compound; space group; theory; B0 [GPa]; experimental value
B2 CoAl; Pm-3m; r2SCAN; 199; bulk modulus = 162 GPa (CsCl type)
SrCuInS3; Cmcm; MACE-MPA-0+D3(BJ) (machine-learned potential); 61; -